Formula  Space group  Case  Method  Remark  Theoretical band gap energy Eg of the photodiode material [eV]
KSc(SO₄)₂  C2/m  wavelength: 160, thickness: 2000, diameter: 80, bias: 5, gap: HSE06, bands: semilocal  HSE06, without spin-orbit coupling  -  6.50
ruarsite (RuAsS)  P21/c  wavelength: 355, thickness: 2000, diameter: 50, bias: 3, gap: HSE06, bands: semilocal  HSE06, with r2SCAN's spin-orbit correction  -  1.56
In₅As₃Se₃  Pmm2  -  HSE06, with r2SCAN's spin-orbit correction  -  0.87
silicon monoselenide (SiSe)  P2₁/c  wavelength: 800, thickness: 600, diameter: 5, bias: 1.2, gap: HSE06, bands: hse06  HSE06, with r2SCAN's spin-orbit correction  -  1.02
MgZnS₂  P4̄m2  -  HSE06, without spin-orbit coupling  -  3.76
LaSeI  Pmmn  wavelength: 193, thickness: 2000, diameter: 50, bias: 3, gap: HSE06, bands: semilocal  HSE06, with r2SCAN's spin-orbit correction  -  3.42
distrontium silicide (Sr₂Si)  Pnma  -  HSE06, with r2SCAN's spin-orbit correction  -  0.70
In₂HfS₃  P2₁/m  wavelength: 487, thickness: 500, diameter: 5, bias: 0, gap: HSE06, bands: semilocal, shift: 0.41  HSE06, with r2SCAN's spin-orbit correction and a shift set by hand  with an input set by hand  0.81
Ra₂Mg(BO₃)₂  R3̄m  -  HSE06, with r2SCAN's spin-orbit correction  -  6.08
ScInN₂  Pna2₁  -  HSE06, with r2SCAN's spin-orbit correction  -  3.09
Zn₂Ge₃O₈  P4₃32  wavelength: 248, thickness: 2000, diameter: 80, bias: 5, gap: HSE06, bands: semilocal, electron mobility: 70  HSE06, with r2SCAN's spin-orbit correction  with an input set by hand  4.60
orthorhombic zirconium molybdate  -  -  HSE06, with r2SCAN's spin-orbit correction  -  4.63
cubic BZO  Pm3̄m  -  HSE06, with r2SCAN's spin-orbit correction  -  4.66
InSbS₃  Pnma  -  HSE06, with r2SCAN's spin-orbit correction  -  2.01
delafossite AuAlO₂  R3̄m  -  HSE06, with r2SCAN's spin-orbit correction  -  1.77
ZrSnSe₄  P3̄m1  wavelength: 780, thickness: 2000, diameter: 20, bias: 3, gap: HSE06, bands: semilocal  HSE06, with r2SCAN's spin-orbit correction  -  0.84
FePS  P21/c  -  HSE06, without spin-orbit coupling  -  1.19
NaAlP2S6  P-31c  wavelength: 213, thickness: 1000, diameter: 30, bias: 2, gap: HSE06, bands: semilocal  HSE06, without spin-orbit coupling  -  3.61
Cu2SiTe3  Cc  -  HSE06, with r2SCAN's spin-orbit correction  -  0.87
Sr₃La₄O₉  Cc  -  HSE06, with r2SCAN's spin-orbit correction  -  5.33
27R-silicon carbide  -  -  HSE06, without spin-orbit coupling  -  2.92
KBiO₂  C2/c  -  HSE06, with r2SCAN's spin-orbit correction  -  2.67
rhombohedral C60 polymer (C)  R-3m  -  HSE06, without spin-orbit coupling  -  1.32
hafnium disulphide (HfS₂)  P3̄m1  wavelength: 193, thickness: 2000, diameter: 80, bias: 5, gap: HSE06, bands: semilocal  HSE06, with r2SCAN's spin-orbit correction  -  2.04
Ca₂Pb₃O₈  C2/m  -  HSE06, with r2SCAN's spin-orbit correction  -  2.49
indium vanadate-III  -  -  HSE06, with r2SCAN's spin-orbit correction  -  4.71
GaGeO3  Cc  wavelength: 193, thickness: 2000, diameter: 50, bias: 3, gap: HSE06, bands: semilocal  HSE06, with r2SCAN's spin-orbit correction  -  2.96
BaY₂Si₂O₇F₂  P1̄  -  HSE06, with r2SCAN's spin-orbit correction  -  6.93
Sb₂O(SO₄)₂  P4₁2₁2  -  HSE06, with r2SCAN's spin-orbit correction  -  5.52
2H-tungsten disulphide  P6₃/mmc  -  HSE06, with r2SCAN's spin-orbit correction  -  1.52
orthorhombic Sb2Se3  Pnma  -  HSE06, with r2SCAN's spin-orbit correction  -  1.32
ZnIn2SeS3  P2/m  -  HSE06, with r2SCAN's spin-orbit correction  -  2.38